Calculated properties

gaseous Mn(SiH3)(CO)5⁻, doublet, anion of: pentacarbonyl(silyl)manganese by ωB97X-D3(BJ) -> Mn partial atomic charge (Hirshfeld) -0.15 e, Hirshfeld charge of the silyl group -0.21 e, minimum Hirshfeld fragment charge of one carbonyl ligand -0.17 e, most positive Hirshfeld charge on a single CO ligand -0.10 e, Hirshfeld N_α − N_β for the Mn atom 0.37, silyl Hirshfeld spin population 0.02
gaseous Mn(NH2)(CO)3⁺, sextet, cation of: amidotricarbonylmanganese by ωB97X-D3(BJ) (remark: a ground state's spin is unsure) -> Mn partial atomic charge (Hirshfeld) 0.44 e, total Hirshfeld charge of the coordinated NH2 group -0.14 e, minimum Hirshfeld fragment charge of one carbonyl ligand 0.22 e, most positive Hirshfeld charge on a single CO ligand 0.24 e, Hirshfeld N_α − N_β for the Mn atom 4.46, Hirshfeld ρ_spin(NH2) 0.27